Calculated properties

gas-phase dissociation AlH3(NCMe) → AlH2(NCMe) + H, NCMe: acetonitrile by B2GP-PLYP-D3(BJ)//ωB97X-D3(BJ) (remark: not checked against measurements) → bond dissociation energy D_0 3.37 eV
amorphous indium gallium zinc oxide with an atomic ratio of In:Ga:Zn = 1:1:2, O atom (of a hydroxyl; neighbours Zn at 1.93 Å (which has 4 O), Zn at 2.05 Å (5 O), Zn at 2.06 Å (4 O); H at 0.984 Å; 0.98 Å from the defect) at interstitial H (charge +1; as a hydroxyl; nearest metals Zn at 2.3 Å, Zn at 2.6 Å, Zn at 2.6 Å, In at 2.7 Å and In at 2.8 Å) by HSE06 on r2SCAN geometries (remark: such values missed their lab check; a learned potential made the glass) → ¹⁷O NMR quadrupolar coupling parameter C_Q -5.22 MHz, EFG asymmetry parameter η 0.35
a-InGaZnO₄ (low density, 4.75 g/cc), Zn atom (bonded to 4 O; 2.70 Å from the defect) at interstitial H (charge +1; as a hydroxyl; nearest metals Ga at 2.4 Å, Zn at 2.5 Å, Zn at 2.7 Å, Zn at 2.7 Å and Zn at 3.2 Å) by LAK on r2SCAN geometries (remark: such values missed their lab check; a learned potential made the glass) → nuclear quadrupole coupling constant C_Q of ⁶⁷Zn 28.8 MHz
Co at the coincidence interface of Cu(111) with two sheets of graphene, substituting on the most compressed Cu site, one solute atom per 0.66 nm², matched at 12:13 surface cells, rotated by 16.1°, graphene strained by -1.5% and -1.5% by r2SCAN+rVV10 (remark: not checked against measurements; an idealized interface, with no sites tried inside the graphene) → segregation energy relative to a substitutional site in bulk Cu (negative = favorable segregation) 0.01 eV
interstitial H near the interface of amorphous HfO2 on amorphous InGa3Zn2O8, 1.9 Å into the amorphous InGa3Zn2O8 from interface 2, bonded to 1 O at charge +1, bonded to 1 In at charge -1, Fermi level at the VBM of amorphous InGa3Zn2O8, against H2 molecules by DFT-r2SCAN (remark: one site in one model; not checked against measurements) → formation energy of the defect with charge q = -1 3.15 eV
ionizing collision of an electron with a free GeF₃I molecule producing GeF₃ + I⁺ + 2e by ωB97M-V//ωB97X-D3(BJ) (remark: not checked against measurements) → thermochemical onset at 0 K 12.95 eV
(305)[010] symmetric tilt GB in C11b-structure MoSi₂ by DFT-r2SCAN (remark: not checked against measurements; a lower structure may exist) → grain boundary energy 2.059 J/m^2, V_xs/A 0.24 Å
amorphous AlN, reaction Al-N + NH3 → Al-NH2 + H-N of one molecule with one Al-N bond, at one 1.84 Å bond picked as typical, with the attacked Al bonded to 4 N, and the leaving N to 4 Al at angles of 85°, 126° and 129° to the bond by transition-state theory on r2SCAN+rVV10 (remark: not checked against measurements; a learned potential made the glass; other bonds change too; may be several orders of magnitude too high; the search is unsure in glasses with a metal; the attacked bond doesn't fully break; includes a lasting rearrangement of the glass; no tunnelling or back reaction) → log10 of the reaction rate per bond in s⁻¹ at 25 °C, in equilibrium with the gas at 1 bar -45.7
initially bare MgO(100), after adsorbing 0.7 HBr per nm², 1.41 nm² cell by r2SCAN+rVV10 → mean net atomic charge (Bader) before modification, surface O that gains 1 added H neighbors -1.74 e, mean net atomic charge (Bader) after modification, surface O with 1 added H neighbours -1.57 e, average backbond length to Mg before the modification for surface O bound to 1 of the added H (intact backbonds only) 2.103 Å, average length of the unbroken O–Mg back bonds after surface modification, for surface O atoms with 1 added H attached 2.213 Å
polar orthorhombic (Pca21) ZrO2 with Mg on 3.12% of the cation sites and compensating vacancies on 1.56% of the O sites, clamped to the polar phase's (111) plane at -3% biaxial strain, in its own lowest orientation, one quasi-random Zr31MgO63 cell by DFT (LDA) (remark: not checked against measurements) → shortest cell edge in the pseudocubic setting 4.982 Å, middle pseudocubic lattice parameter 4.989 Å, largest of the three pseudocubic cell lengths 5.139 Å
ZrO₂ in the polar orthorhombic Pca2_1 structure with Si replacing 6.25% of the cations, the dopants filling adjacent (001) cation planes of the polar phase in turn, stress-free Zr₃₀Si₂O₆₄ cell, monodomain, 1 = long axis, 3 = polarization direction with fluorite as the nonpolar reference by r2SCAN+rVV10 (remark: not checked against measurements) → piezoelectric constant e33 -1.56 C/m2, piezoelectric constant e31 -1.51 C/m2, piezoelectric constant e32 -2.12 C/m2, piezoelectric constant e15 -0.21 C/m2, piezoelectric constant e24 0.76 C/m2
alpha-quartz silica, carbon interstitial (Cᵢ), charge -1, spin 1/2, about C1 symmetry, nucleus: O with 2 Si at 1.60 to 1.63 Å, 2.83 Å from the atom with the most spin by r2SCAN on HSE06 geometries (remark: in a test radical the isotropic part was over 25% off the all-electron value) → ¹⁷O isotropic hyperfine coupling constant -12.0 MHz, anisotropic ¹⁷O hyperfine coupling constant b (A∥ = a + 2b) -2.22 MHz
gaseous HfMe(OMe), name: methoxo(methyl)hafnium by PBE0-D3(BJ)//ωB97X-D3(BJ) (remark: not checked against measurements) → first vertical ionization energy 6.37 eV, IP_ad 5.99 eV, EA_vert 0.33 eV, adiabatic electron affinity 0.39 eV, E(neutral) − E(anion) at the anion's equilibrium geometry 0.50 eV
cubic zirconium nitride in Fm-3m, ruthenium substitutional on zirconium (Ru_Zr) by RPBE on r2SCAN geometries (remark: not checked against measurements) → Ru impurity formation energy, referenced to bulk Ru and bulk Zr 4.60 eV
gaseous Ti(C5Me5)(OMe)3⁺, doublet, cation of: trimethoxo(pentamethylcyclopentadienyl)titanium by ωB97X-D3(BJ) → zero-point energy correction 9.478 eV
hexagonal AlTi₂C in P6₃/mmc, oxygen interstitial (Oᵢ), lowest-energy site, O coordinated by 3 Al and 2 Ti by DFT-r2SCAN → minimum O-Al distance 1.93 Å, minimum O-Ti distance 2.17 Å, d(O–nearest ideal Al site) 1.76 Å
CHCHCHO(ads) → CCHCHO(ads) + H(ads) on the Cu(111) surface by harmonic transition-state theory on optB88-vdW//rev-vdW-DF2 (remark: the same calculation in rev-vdW-DF2 missed its lab check on barriers) → log10 k_fwd (s⁻¹) at 200 °C 3.2, log10 k_fwd (s⁻¹) at 300 °C 4.9, log10 k_fwd (s⁻¹) at 400 °C 6.1, common logarithm of the rate constant of the back reaction in s⁻¹ per site, at 300 °C and unit coverages 7.7
amorphous indium gallium zinc oxide with an atomic ratio of In:Ga:Zn = 10:1:1, O atom (bonded to 3 In; 2.87 Å from the defect) at interstitial H (charge -1; as H on metal; nearest metals In at 1.9 Å, In at 2.2 Å, In at 2.5 Å, In at 3.4 Å and In at 3.6 Å) by LAK on r2SCAN geometries (remark: such values missed their lab check; a learned potential made the glass; usually not the lowest form at this charge; includes a lasting rearrangement of the glass) → ¹⁷O NMR quadrupolar coupling parameter C_Q 5.25 MHz
reaction Ru(tmm)(CO)3(g) + SiH3CH3(g) → RuSi(s) + 5/3 CH3CCH(g) + 3 CO(g) + 8/3 H2(g), tmm: trimethylenemethane by r2SCAN+rVV10//rev-vdW-DF2 (remark: this method missed its lab check, putting depositions too far uphill) → reaction energy from total electronic energies 4.76 eV, reaction free energy at 200 °C with each gas at 1 bar 0.67 eV, reaction free energy at 300 °C with each gas at 1 bar -0.07 eV, reaction free energy at 400 °C with each gas at 1 bar -0.81 eV
sphalerite-structure Al₀.₇₅Sc₀.₂₅N:In (8.33 at.% of cations), stress-free, Al₃₂Sc₁₂In₄N₄₈ SQS supercell, one configuration by DFT-r2SCAN (remark: not checked against measurements) → energy relative to the wurtzite phase 90.8 meV per formula unit
cubic boron nitride in F-43m, interstitial cobalt diffusion, path: the lowest for long-range travel, charge 0 by DFT-PBEsol (remark: a rival form or path lies close; not checked against measurements) → minimum eigenvalue of ΔP_ij = P_ij(saddle) − ⟨P_ij(ground state)⟩, averaged over orientations, P being the elastic dipole tensor (positive for expansion) -17.0 eV, second-largest eigenvalue of the migration dipole tensor P_sad − ⟨P_gs⟩, ground state averaged over its orientations, positive sign for dilation -4.8 eV, maximum eigenvalue of the elastic dipole difference P_saddle − ⟨P_gs⟩, with ⟨ ⟩ the average over orientations (positive = expansive) 15.6 eV
gaseous Nb(O)H2⁻, triplet, anion of: dihydridooxoniobium by ωB97M-V//ωB97X-D3(BJ) (remark: the singlet is spin-contaminated, so the true gap is probably about twice this) → ΔE(triplet → singlet) excluding zero-point energy 0.22 eV
the first transition state in the aqueous oxidation of the Ge-Si bond of Ge(GeH3)2(OH)-SiH3 (a cluster model of SiGe) by H2O2, 3 further explicit waters, etchant at 1 mol/L, multistep oxidation; at this point: Si-O forms and 2 H transfers by ωB97M-V/SMD//B3LYP-D4 → Wiberg bond index (WBI) for the Ge-Si bond to the departing group 0.91, intrinsic atomic orbital (IAO) charge on the Ge center 0.32 e, leaving-silicon IAO charge 0.57 e
bare NiAl(110), F atom (in F5W; bonded to W; one of 2 alike) of reacted WF6 (split into F5W (on Al and Ni) and F (on Al)), coverage 1.08 per nm² by PBEsol ΔSCF on r2SCAN+rVV10 geometries (remark: its lab check passed, but had no case like this; other products may be lower) → E_B(F 1s) (E_F = 0, calibrated to one experimental line) 684.59 eV